Calculated properties

formula	space group	theory	remark	alloy formation enthalpy from the P-3m1 parent compounds LiRhS2 and NaRhS2 [meV per atom]
Na2LiRh3S6	R-3	r2SCAN+rVV10	doubtful: it includes the strain energy of another functional's geometry	12.91
Li2 Na1 Rh3 S6	R-3, no. 148	r2SCAN+rVV10	doubtful: it includes the strain energy of another functional's geometry	14.97